Computed values

Within r2SCAN+rVV10, a surface O atom (bonded to Zr, and to Zr of the adsorbate; 0.6 Å above the adsorbate-free surface's top heavy atom) beside the adsorbed product of the step (O)2Zr(NMe2)2* + H2O → (O)2Zr(NMe2)(OH)* + HNMe2 (earlier: Zr(NMe2)4 binds at O-H and loses NMe2 as HNMe2, then the grafted group loses NMe2 as HNMe2 to another O-H) on hydroxylated monoclinic ZrO2(-111) surface (4.5 bridging OH/nm²) (coverage 0.75 per nm²) (remark: the product may have lower forms) is found to have an O-Zr bond distance of 2.05 Å and a length of the O-Zr bond to the adsorbed species of 1.90 Å.